DFT results

crystal & space group & system & functional & remark & result \\
\hline
Sn3GeSi6 & R3m & +3.38% shear strain between [0001] and [11-20] & GGA-PBEsol & - & E_strained − E_unstrained 3.179 meV/atom; shear stress σs 1.244 GPa \\
ordered Mg0.5Cd0.5SiAs2 & I-4 & -1.2% uniaxial strain along [110] & PET-MAD-S 1.6 (machine-learned potential) & - & E_strained − E_unstrained 0.839 meV/atom; stress along the uniaxial loading direction (positive for tension) -0.993 GPa \\
Bi2SiO5 & Cmc21 & -1.5% biaxial strain in the (100) plane & r²SCAN & - & E_strained − E_unstrained 3.203 meV/atom; average of the two in-plane principal stresses (tension taken as positive) -2.499 GPa \\
Cd3Hg2S4Te & Imm2 & +3% biaxial strain in the (100) plane & DFT-LDA & - & E_strained − E_unstrained 12.56 meV/atom; average of the two in-plane principal stresses (tension taken as positive) 2.563 GPa \\
ordered Sc0.25Ga0.25Al0.5N & P-42m & +1% biaxial strain in the (001) plane & r2SCAN+rVV10 & - & E_strained − E_unstrained 1.436 meV/atom; average of the two in-plane principal stresses (tension taken as positive) 2.054 GPa \\
zinc-blende magnesium telluride & - & -1% biaxial strain in the (111) plane & GGA-PBEsol & - & E_strained − E_unstrained 1.298 meV/atom; average of the two in-plane principal stresses (tension taken as positive) -0.625 GPa \\
cubic zinc peroxide & - & +2% biaxial strain in the (001) plane & r²SCAN & - & E_strained − E_unstrained 5.870 meV/atom; average of the two in-plane principal stresses (tension taken as positive) 4.651 GPa \\
Ca2CoLa4Ni3 & Cm & -1% biaxial strain in the (001) plane & PET-OMat-S (machine-learned potential) & - & E_strained − E_unstrained 1.073 meV/atom; average of the two in-plane principal stresses (tension taken as positive) -0.648 GPa \\
Sc3As2S & Immm & -2% biaxial strain in the (100) plane & GGA-PBEsol & - & E_strained − E_unstrained 9.859 meV/atom; average of the two in-plane principal stresses (tension taken as positive) -4.309 GPa \\
ordered MoS0.75Se0.25Te & P3m1 & -1.6% biaxial strain in the (0001) plane & r2SCAN+rVV10 & - & E_strained − E_unstrained 7.582 meV/atom; average of the two in-plane principal stresses (tension taken as positive) -3.565 GPa \\
Ag5Sn & C2 & -3% biaxial strain in the (100) plane, other dimensions held & PET-MAD-S 1.6 (machine-learned potential) & - & E_strained − E_unstrained 20.94 meV/atom; average of the two in-plane principal stresses (tension taken as positive) -6.654 GPa \\
AgCu2FrSe2 & C2/m & +2% biaxial strain in the (010) plane & r2SCAN+D3(BJ) & - & E_strained − E_unstrained 2.607 meV/atom; average of the two in-plane principal stresses (tension taken as positive) 0.643 GPa \\
Cd3Se4Sn & I-42m & +2% uniaxial strain along [100] & r2SCAN+D3(BJ) & - & E_strained − E_unstrained 0.598 meV/atom; stress along the uniaxial loading direction (positive for tension) 0.326 GPa \\
ZnAl2O4 spinel & Fd-3m & -3% biaxial strain in the (110) plane & rigid-ion Morse (force field) & - & E_strained − E_unstrained 20.61 meV/atom; average of the two in-plane principal stresses (tension taken as positive) -11.72 GPa \\
ordered Mg0.25Zn0.75S0.5Se0.5 & R3m & +1% uniaxial strain along [0001], other dimensions held & BEEF-vdW & - & E_strained − E_unstrained 0.642 meV/atom; stress along the uniaxial loading direction (positive for tension) 1.071 GPa \\
hawleyite (cadmium sulphide) & - & +2.25% shear strain between [001] and [110] & DFT-LDA & - & E_strained − E_unstrained 1.043 meV/atom; shear stress σs 0.609 GPa \\
B4PAsSb2 & I-42m & +1.5% biaxial strain in the (001) plane & r²SCAN & - & E_strained − E_unstrained 5.613 meV/atom; average of the two in-plane principal stresses (tension taken as positive) 3.884 GPa \\
Mo3S3Se2Te & P3m1 & +0.8% uniaxial strain along [1-100] & DFT-LDA & - & E_strained − E_unstrained 0.666 meV/atom; stress along the uniaxial loading direction (positive for tension) 1.386 GPa \\
Al3AsInN3 & R3m & -0.75% biaxial strain in the (0001) plane & MACE-MPA-0 (machine-learned potential) & - & E_strained − E_unstrained 1.148 meV/atom; average of the two in-plane principal stresses (tension taken as positive) -1.706 GPa \\
HgTe & F-43m & +2% uniaxial strain along [111], other dimensions held & Stillinger-Weber (force field) & - & E_strained − E_unstrained 2.722 meV/atom; stress along the uniaxial loading direction (positive for tension) 1.284 GPa \\
Ca3GaO & Pm-3m & -0.8% biaxial strain in the (001) plane & HSE & doubtful: the k-mesh, or the interpolation on it, may be too coarse & E_strained − E_unstrained 1.113 meV/atom; average of the two in-plane principal stresses (tension taken as positive) -0.977 GPa \\
NbO4Sb & Cmc21 & +0.8% biaxial strain in the (001) plane & SG4 & - & E_strained − E_unstrained 1.023 meV/atom; average of the two in-plane principal stresses (tension taken as positive) 1.715 GPa \\
gamma-silicon nitride & Fd-3m & +3% uniaxial strain along [111] & GFN1-xTB (tight binding) & - & E_strained − E_unstrained 11.80 meV/atom; stress along the uniaxial loading direction (positive for tension) 13.86 GPa \\
cubic diamond (carbon) & - & +2.4% uniaxial strain along [111], other dimensions held & GGA-PBEsol & - & E_strained − E_unstrained 11.20 meV/atom; stress along the uniaxial loading direction (positive for tension) 27.05 GPa \\